DFT results

r²SCAN predicts that PtAu3In2 [C2/m] has a 5d-projected local density of states at the Fermi level per eV per platinum atom of 0.21, a 5d-projected local density of states at the Fermi level per eV per gold atom of 0.080, a 5s-projected local density of states at the Fermi level per eV per indium atom of 0.11 and a 5p-projected local density of states at the Fermi level per eV per indium atom of 0.32.

r²SCAN predicts that YRhGa6 [P4/mmm] has a 4d-projected local density of states at the Fermi level per eV per yttrium atom of 0.38, a 4d-projected local density of states at the Fermi level per eV per rhodium atom of 0.28, a 4s-projected local density of states at the Fermi level per eV per gallium atom of 0.039 and a 4p-projected local density of states at the Fermi level per eV per gallium atom of 0.21.

r²SCAN predicts that SrYPd2P2 [P-3m1] has a 4d-projected local density of states at the Fermi level per eV per strontium atom of 0.095, a 4d-projected local density of states at the Fermi level per eV per yttrium atom of 0.21, a 4d-projected local density of states at the Fermi level per eV per palladium atom of 0.18 and a 3p-projected local density of states at the Fermi level per eV per phosphorus atom of 0.24.

r²SCAN predicts that Ta6Fe5Ru [Cmmm] has a 5d-projected local density of states at the Fermi level per eV per tantalum atom of 0.62, a 3d-projected local density of states at the Fermi level per eV per iron atom of 0.50 and a 4d-projected local density of states at the Fermi level per eV per ruthenium atom of 0.27.

r²SCAN gives Mg2Pd5Te [Pbam] a 4d-projected local density of states at the Fermi level per eV per palladium atom of 0.33, a 5s-projected local density of states at the Fermi level per eV per tellurium atom of 0.10 and a 5p-projected local density of states at the Fermi level per eV per tellurium atom of 0.53.

r²SCAN gives NiIrVS4 [Imma] a 3d-projected local density of states at the Fermi level per eV per nickel atom of 1.02, a 5d-projected local density of states at the Fermi level per eV per iridium atom of 0.63, a 3d-projected local density of states at the Fermi level per eV per vanadium atom of 0.72 and a 3p-projected local density of states at the Fermi level per eV per sulfur atom of 0.29.

r²SCAN predicts that Hf3PN6 [Cmc21] has a 5d-projected local density of states at the Fermi level per eV per hafnium atom of 0.033, a 3p-projected local density of states at the Fermi level per eV per phosphorus atom of 0.003 and a 2p-projected local density of states at the Fermi level per eV per nitrogen atom of 0.12.

r²SCAN gives WMnPt2 [P4/mmm] a 5d-projected local density of states at the Fermi level per eV per tungsten atom of 0.91, a 3d-projected local density of states at the Fermi level per eV per manganese atom of 0.39 and a 5d-projected local density of states at the Fermi level per eV per platinum atom of 0.33.

r2SCAN+rVV10 predicts that La4Bi2N [I4/mmm] has a 5d-projected local density of states at the Fermi level per eV per lanthanum atom of 0.79, a 4f-projected local density of states at the Fermi level per eV per lanthanum atom of 0.098, a 6s-projected local density of states at the Fermi level per eV per bismuth atom of 0.006, a 6p-projected local density of states at the Fermi level per eV per bismuth atom of 0.092 and a 2p-projected local density of states at the Fermi level per eV per nitrogen atom of 0.064.

r²SCAN gives Ca2InGa2 [C2/m] a 3d-projected local density of states at the Fermi level per eV per calcium atom of 0.30, a 5s-projected local density of states at the Fermi level per eV per indium atom of 0.017, a 5p-projected local density of states at the Fermi level per eV per indium atom of 0.21, a 4s-projected local density of states at the Fermi level per eV per gallium atom of 0.020 and a 4p-projected local density of states at the Fermi level per eV per gallium atom of 0.44.

r²SCAN predicts that Sc2AsO2 [I4/mmm] has a 4s-projected local density of states at the Fermi level per eV per arsenic atom of 0.015, a 4p-projected local density of states at the Fermi level per eV per arsenic atom of 0.47, a 3d-projected local density of states at the Fermi level per eV per scandium atom of 0.051 and a 2p-projected local density of states at the Fermi level per eV per oxygen atom of 0.011.

r²SCAN predicts that Zr2IrGa3 [Cm] has a 4d-projected local density of states at the Fermi level per eV per zirconium atom of 0.93, a 5d-projected local density of states at the Fermi level per eV per iridium atom of 0.57, a 4s-projected local density of states at the Fermi level per eV per gallium atom of 0.025 and a 4p-projected local density of states at the Fermi level per eV per gallium atom of 0.19.